Computed values

compound  space group  system  method  result
(11-20) AlCdSbS surface  R3m  6.4 Å film  PBEsol+D3(BJ)  electron affinity 4.13 eV
Hg₄CdSe₃Te₂  C2  Cl dopant on a Se site (site 1 of 3), 1 in 9  PET-OMat-S (machine-learned potential)  substitution energy -0.68 eV
Sr3MgIn2  P4/mmm  -  PBEsol  bulk modulus 27 GPa
Sn₂Si₇C  R3m  -  PBEsol  elastic constant C33 186.6 GPa; elastic constant C44 41.10 GPa; Poisson's ratio (Hill average) 0.264; Vickers hardness (empirical estimate) 7.310 GPa; longitudinal speed of sound in a polycrystal 6.445 km/s; transverse speed of sound in a polycrystal 3.651 km/s
CuNiS₄  -  P dopant on a S site (site 2 of 2) in a sheet, 1 in 24  AM05  density of states within about 0.4 eV of the Fermi level 0.380 states/eV per atom
(010) AlRh₅ surface  Cmmm  11.4 Å film  HSE06  work function 4.72 eV
(110) SnTiS₄ surface  Imma  5.0 Å film  HSE06  calculated smallest direct gap 1.834 eV
TaMoN  P4/nmm  (110) surface, 6.5 Å film  r2SCAN  work function 3.78 eV